Simulation summary

Formula, Space group, Method, D_calc [g cm⁻³], Energy above the convex hull of competing phases [meV/atom], E_coh per atom [eV atom⁻¹], Density of states at the Fermi energy [per eV per atom]
monoclinic TiCN2, No. 13, r2SCAN meta-GGA, 3.60, 445, 6.02, 0.33